{"compound": "pristine molybdenum (110) substrate", "system": "F atom (bonded to C; one of 3 alike) of intact adsorbed CF3COOH, at a coverage of 0.89/nm²", "method": "r2SCAN+rVV10", "bond length F-C [Å]": 1.34, "height above the adsorbate-free surface's top heavy atom [Å]": 3.6}